(001)-oriented tetragonal GeMn3 surface, top layer MnGe, then 2 Mn by DFT-r2SCAN -> WF 3.99 eV